| Crystal | Case | Method | Remark | Result |
|---|---|---|---|---|
| F on O's site in amorphous InGaZnO4 | at an O site originally bonded to Ga at 1.93 Å, Zn at 1.95 Å, Ga at 1.97 Å, Fermi level at the conduction band minimum, against ½F2 and ½O2 | DD-PBE0 | a learned potential made the glass; not checked against measurements; one site in one model; includes a lasting rearrangement of the glass | defect formation energy, q = -1 -0.10 eV |
| Ti(HF)(NH)F₃ adsorbed on the N/Ti termination of TiN(100) | - | rev-vdW-DF2 | this method missed its lab check; some starts fell apart, so it may be short-lived | reaction energy to form it from solid titanium and gaseous HF, NH₃ and H₂ -7.94 eV |
| nitrogen substituting for oxygen in amorphous indium zinc oxide with In:Zn = 1:3 | O site originally coordinated by three Zn (1.98, 2.03, 2.04 Å) and one In (2.06 Å), EF at the CBM, referenced to ½N₂ and ½O₂ | DFT-r2SCAN | a learned potential made the glass; not checked against measurements, and a related check on crystals missed; one site in one model | defect formation energy, q = +1 5.07 eV; defect formation energy, q = -1 4.41 eV |
| Ru(CO)(ads) on N-precovered Ru(0001) with an N areal density of 3.9 × 10^14 cm⁻² | slab area 1.02 × 10⁻¹⁴ cm² per cell | r2SCAN+rVV10//rev-vdW-DF2 | the same calculation in rev-vdW-DF2 missed its lab check on clean surfaces; the search may have missed a lower arrangement of the layer | reaction energy to form it from solid ruthenium and gaseous CH₄, H₂O and H₂ 2.92 eV; ΔE_ads relative to the clean surface (positive = weaker adsorption) 0.48 eV |
| ZnCl adsorbed on the Ir(111) surface | - | RPBE//rev-vdW-DF2 | the same calculation in rev-vdW-DF2 missed its lab check | formation energy referenced to solid Zn and gas-phase HCl and H₂ -1.60 eV |
| CCHCHCHCCHO adsorbed on Mo(111) | - | r2SCAN+rVV10//rev-vdW-DF2 | the same calculation in rev-vdW-DF2 missed its lab check | formation energy E_f with respect to gaseous CH₄, H₂O and H₂ 5.20 eV |
| RhH(CO) adsorbed on the Rh(111) surface | - | RPBE//rev-vdW-DF2 | the same calculation in rev-vdW-DF2 missed its lab check | reaction energy to form it from solid rhodium and gaseous CH₄, H₂O and H₂ 2.05 eV |
| Hf(NH)F adsorbed on the Hf/N termination of HfN(100) | - | rev-vdW-DF2 | this method missed its lab check | reaction energy to form it from solid hafnium and gaseous HF, NH₃ and H₂ -3.23 eV |